Simulation summary

GGA-PBEsol run on trigonal BaPbBO3Br (P3), biaxially strained by +2.4% in the (0001) plane, cell otherwise fixed finished: lowest zone-center optical phonon frequency (negative if imaginary) = 48.32 cm^-1, ⟨ε∞⟩ = 3.365, zero-frequency electronic refractive index (directional average) = 1.834, birefringence n∥ − n⊥ relative to the optic axis = -0.042
PET-OMat-S (machine-learned potential) run on L12 CrPt3 (Pm-3m) finished: lowest zone-center optical phonon frequency (negative if imaginary) = 111.3 cm^-1
MACE-MPA-0 (machine-learned potential) run on tetragonal Ag3UO4 (I4/mmm) finished: lowest zone-center optical phonon frequency (negative if imaginary) = -47.53 cm^-1
r²SCAN run on SrPdCl6 (R-3m) finished: lowest zone-center optical phonon frequency (negative if imaginary) = -47.38 cm^-1
r²SCAN run on cubic Sr2ScNbO6 (Fm-3m) finished: lowest zone-center optical phonon frequency (negative if imaginary) = -151.2 cm^-1
r²SCAN run on VP4 (C2/c), -1.6% biaxial strain in the (100) plane finished: lowest zone-center optical phonon frequency (negative if imaginary) = 164.4 cm^-1
r²SCAN run on orthorhombic ordered In0.2Ga0.8P (Imm2) finished: lowest zone-center optical phonon frequency (negative if imaginary) = 70.51 cm^-1, lattice thermal conductivity (κxx + κyy + κzz)/3 at 300 K = 44.54 W/mK, average lattice thermal conductivity of the isotopically pure crystal at 300 K = 46.45 W/mK
r²SCAN run on orthorhombic BaSrCu3O5 (Amm2), biaxially strained by -3% in the (001) plane, cell otherwise fixed finished: lowest zone-center optical phonon frequency (negative if imaginary) = 57.61 cm^-1
GGA-PBEsol run on tetragonal ZrPdCu (I4mm) finished: lowest zone-center optical phonon frequency (negative if imaginary) = 141.6 cm^-1
HSE run on monoclinic Cd2Si2PSb3 (C2) finished: lowest zone-center optical phonon frequency (negative if imaginary) = 44.49 cm^-1
GGA-PBEsol run on hexagonal Nb4AuSiC2 (P-6m2) finished: lowest zone-center optical phonon frequency (negative if imaginary) = 81.62 cm^-1, phonon-limited basal-plane resistivity at 300 K = 41.96 uOhm cm, phonon-limited resistivity along the c axis at 300 K = 84.10 uOhm cm, electron-phonon mass enhancement parameter λ = 0.662, electronic mean free path ℓ at 300 K = 3.189 nm
r²SCAN run on monoclinic KLa2NbO6 (C2/m), under biaxial strain of +1.5% in the (010) plane finished: lowest zone-center optical phonon frequency (negative if imaginary) = 88.94 cm^-1